DFT results

| crystal | symmetry | case | method | remark | result |
|---|---|---|---|---|---|
| gas-phase dissociative ionization e⁻ + TiCpH3 → TiCpH2 + H⁺ + 2 e⁻ | - | - | PBE0-D3(BJ)//ωB97X-D3(BJ) | not checked against measurements | Eth (thermochemical, 0 K) 15.89 eV |
| adsorbate-free Ru(0001) | - | Cl atom (bonded to Ga, and to Ru of the surface; one of 3 alike) of intact adsorbed GaCl3, coverage 0.99 per nm² | PBEsol ΔSCF on r2SCAN+rVV10 geometries | its lab check passed, but had no case like this; at best metastable, as a reacted form is lower | Cl 2p3/2 binding energy (referenced to the Fermi level, calibrated to one measured line) 198.62 eV |
| reaction NFCl2(g) → NFCl(g) + Cl(g) | - | - | B2GP-PLYP-D3(BJ)//ωB97X-D3(BJ) | not checked against measurements | energy required to break the bond at T = 0 K 1.39 eV |
| amorphous In-Ga-Zn oxide (In:Ga:Zn = 3:1:2) | - | O atom (neighbours Zn at 1.79 Å (which has 3 O), In at 2.06 Å (5 O), In at 2.06 Å (5 O); 3.19 Å from the defect) at an O vacancy (charge +2; the missing O was bonded to 2 In, 1 Ga and 1 Zn; nearest metals In at 2.1 Å, In at 2.3 Å, Ga at 2.4 Å, Zn at 2.9 Å and Ga at 3.3 Å) | r2SCAN with half a core hole | such values missed their lab check; a learned potential made the glass; includes a lasting rearrangement of the glass | O K-edge absorption onset shift relative to the same atom without the defect 0.03 eV; O K-edge XAS centroid shift vs. the same atom in the defect-free structure 0.15 eV |
| copper | #225 | Ti_Cu–S_Cu defect pair, 108-site supercell, 3.35 Å apart, on lattice sites 3.57 Å apart, sharing 4 host neighbours | r²SCAN | this method missed its lab check on indium's pairs in Cu and Ag | pair binding energy (positive when binding is favorable) -0.147 eV |
| dissociative electron ionisation of an isolated SiCl(OH) molecule into SiCl⁺, neutral OH and 2 outgoing electrons | - | - | PBE0-D3(BJ)//ωB97X-D3(BJ) | not checked against measurements | Eth (thermochemical, 0 K) 12.57 eV |
| regular near-interface Ge-Ge bond in a nitrided-GeO2/Ge(001) stack | - | 1.1 Å into the Ge from interface 2, total charge 0, reaction: among the atoms of Ge-Ge + H2O, a step that breaks Ge-Ge and O-H and forms Ge-H and Ge-H | HISS | one path at one site in one model; not checked against measurements | energy of the initial state with respect to the neutral site plus free H2O 0.21 eV; relative energy of the final state (zero: separated neutral site and H2O gas molecule) 1.28 eV |
| wurtzite Al0.75Sc0.25N with Ga on 8.33% of the cation sites | - | (0001) film at 0% biaxial strain, one quasi-random Al32Sc12Ga4N48 cell | GGA-PBEsol | not checked against measurements | lattice constant a 3.229 Å; lattice parameter c 5.021 Å |
| O interstitial in low-density amorphous InGaZnO4 (5.24 g/cm³) | - | at a site where it rests at charge 0 as a peroxide ion, with O bonded to Zn at 2.11 Å, In at 2.21 Å, and O bonded to Ga at 1.90 Å, In at 2.25 Å, Fermi level at the conduction band minimum, against ½O2 | DD-PBE0 | a learned potential made the glass; not checked against measurements, and a related check on crystals missed; one site in one model | ΔEf (charge 0) 0.88 eV; ΔEf (charge -2) -2.06 eV |
| cuprite (red copper oxide) | - | Ge on the Cu site, with the pure elements as reservoirs | rev-vdW-DF2 with HSE06 band edges | not checked against measurements | midgap formation energy 0.53 eV; q minimizing the formation energy E_f(q) at EF = Eg/2 above the VBM 1 e |
| ScF3(100) at its fivefold site | - | reaction Sc* + F* + SiI4(g) → ScI* + SiFI3(g) at a top Sc atom (originally bonded to 5 F), 1.62 nm² cell | RPBE//r2SCAN+rVV10 | not checked against measurements | ligand uptake energy (negative = exothermic) -0.12 eV |
| hydrogenated amorphous silicon carbonitride (SiCN:H) with 21% H (modelled as Si46N32C26H28) | - | reaction Si-H + NH3 → Si-NH2 + H2 of one molecule with one Si-H bond, mean over 3 typical bonds | PBE0-D3(BJ) on r2SCAN+rVV10 geometries | the same calculation in r2SCAN+rVV10 missed its lab check on reaction energies; the glass is a bond-switching model; this glass's gap and easiest reactions may be those of defects | ΔEr (free gas + empty glass → reacted glass + free gaseous byproduct, < 0 if favorable) 0.00 eV |